crystal; space group; case; method; remark; result
TaRu2Ge; -; slab model of the (100) surface, about 8 Å thick (on the ordered crystal's own axes), with Cu for the outermost Ru; HSE12; -; density of states within about 0.2 eV of the Fermi level 0.297 states/eV per atom
RuRh2Pt6; C2/m; (010) surface, 5.8 Å film; r²SCAN; -; "mean distance to the nearest neighbour 2.682 Å; distance between the film's outermost nuclei 3.802 Å; shortest distance between two atoms 2.656 Å"
IrPTe (100) surface; Pmn2_1; 9.6 Å film; r²SCAN+rVV10; -; work function 5.0 eV
MgPb3Sn2Te6; P-1; Bi-for-Te substitution (next to 3 Pb and 3 Sn), 1 in 18; r²SCAN; -; "lattice constant a 4.494 Å; lattice constant b 9.074 Å; lattice constant c 10.11 Å; mean distance from the doped site to its 6 nearest neighbours 3.171 Å; change in volume per atom -0.316 %"
ordered Ga0.5Al0.5Se0.875S0.125; P3m1; neutral Al vacancy (site 2 of 4), 48-atom cell; r²SCAN+rVV10; doubtful: the moment doesn't fit the electron count, so bands are partly filled on this k-mesh; "net spin moment of the cell 0.625 μB; largest spin moment on one atom 0.040 μB"
Rh8Co (100) surface; I4/mmm; 8.0 Å film; r²SCAN; "not the ground state; doubtful"; net magnetic moment 0.4 μB per atom
NbPd2; -; (010) film, about 10 Å thick, with Ag for the outermost Pd; r²SCAN; -; density of states within about 0.2 eV of the Fermi level 0.706 states/eV per atom
ordered Ga0.5Al0.5N (010) surface; Cm; 7.9 Å film; r²SCAN; -; "mean distance to the nearest neighbour 1.856 Å; distance between the film's outermost nuclei 6.370 Å; shortest distance between two atoms 1.781 Å"